Crystal & System & Functional & Remark & +6/+5 CTL referenced to the VBM of amorphous InGaZnO$_{4}$ [eV] & +5/+4 CTL referenced to the VBM of amorphous InGaZnO$_{4}$ [eV] \\
\hline
O vacancy next to 2 substitutional N on 2 neighboring O sites, near the interface of amorphous SiO$_{2}$ on amorphous InGaZnO$_{4}$ & depth in a-SiO$_{2}$ = 1.6 Å, relative to interface 1 & HISS & one site in one model; a metastable level in HSE06; includes a wider rearrangement of the stack; an unsure charge correction; the same calculation in HSE06 missed its lab check & 1.29 & 0.63 \\